DFT results

formula; system; theory; remark; result
5-layer stack of WSe2 in AbA BcB CbC AcA CaC stacking; stacking sequence read from the bottom up, capital letters denote anions; rev-vdW-DF2 with spin-orbit coupling; not checked against measurements; "conduction band edge at a fraction 0.56 of the path from Γ to K with respect to the vacuum level above the slab -4.070 eV; projected weight of the lowest-energy conduction band state on layer 1 from the bottom 2 %; projected weight of the lowest-energy conduction band state on layer 2 from the bottom 8 %; projected weight of the lowest-energy conduction band state on layer 3 from the bottom 32 %; projected weight of the lowest-energy conduction band state on layer 4 from the bottom 47 %; projected weight of the lowest-energy conduction band state on layer 5 from the bottom 11 %"
5L-MoS2 in the AbA/BaB/AbA/BaB/AbA configuration; stacking sequence read from the bottom up, capital letters denote anions; rev-vdW-DF2 with spin-orbit coupling; not checked against measurements; "conduction band edge at a fraction 0.53 of the path from Γ to K with respect to the vacuum level above the slab -4.616 eV; projected weight of the lowest-energy conduction band state on layer 1 from the bottom 8 %; projected weight of the lowest-energy conduction band state on layer 2 from the bottom 27 %; projected weight of the lowest-energy conduction band state on layer 3 from the bottom 30 %; projected weight of the lowest-energy conduction band state on layer 4 from the bottom 27 %; projected weight of the lowest-energy conduction band state on layer 5 from the bottom 8 %"